Pb₂AlBiO₆ (I4/m) by r2SCAN => cell volume per atom 12.8 A^3/atom